DFT results

We ran DFT-r2SCAN on Zn3TiO5 (space group #31) and found that its computed bandgap is 1.85 eV.
When Y3MnO6 (space group #15) is calculated with r2SCAN+U, the largest local moment is 3.27 Bohr magnetons, the magnetization is 0.00 T and the FM stabilisation energy against the most favourable competing order is -7 meV per magnetic atom.
When BeAl2GeO6 (space group #33) (without spin polarization) is calculated with DFT-HSE06, the computed minimum direct band gap is 6.51 eV and the density is 4.53 g/cc.
We ran r2SCAN+rVV10 on Ni3GaAs3 (space group #8) and found that its formation enthalpy is -0.28 eV atom⁻¹.